Within r²SCAN+rVV10, O adsorbed on clean RuAl(110), coverage 4.0 nm⁻² (1.00 nm² cell) (remark: a rebuilt layer, which a real surface needn't reach; r2SCAN+rVV10's magnetism here may be an artefact) is found to have a mean net atomic charge (Bader) after modification, surface Al with 1 added O neighbors of 2.04 e, an initial mean bond distance to back-bonded Ru neighbors, intact bonds, for surface Al that takes up 1 added O of 2.571 Å and a final mean length of surviving Al–Ru back bonds at surface Al coordinated by 1 added O of 2.548 Å.